monoclinic zirconium(IV) oxide [P2₁/c, no. 14], carbon–lanthanum complex (C_O–La_Zr), charge 0, at a 4-fold site of O, C1 symmetry, local vibrational mode: the highest of 2, mainly a stretch of O-C by HSE06 at r²SCAN's lattice (remark: its lab check passed, but had no case like this) → harmonic vibrational frequency 1106 cm-1